When LiBa2Sn6 (No. 164) is calculated with derived from Eliashberg theory (on r2SCAN's linear response, with PBEsol's spin-orbit correction), the μ₀H_c(0 K) is 32 mT. We ran derived from Eliashberg theory (on r2SCAN's linear response, with PBEsol's spin-orbit correction) on NbW4 (No. 166) (spin-orbit: if heavy) and found that its μ₀H_c(0 K) is 0 mT. When Li3BaSn2 (No. 12) is calculated with derived from Eliashberg theory (on r2SCAN's linear response, with PBEsol's spin-orbit correction), the μ₀H_c(0 K) is 0 mT. We ran derived from Eliashberg theory (on r2SCAN's linear response, with PBEsol's spin-orbit correction) on Rb3Li2Sn9 (Immm) and found that its μ₀H_c(0 K) is 11 mT. We ran derived from Eliashberg theory (on r2SCAN's linear response, with PBEsol's spin-orbit correction) on Sc2GaSn3 (No. 141) and found that its μ₀H_c(0 K) is 5 mT.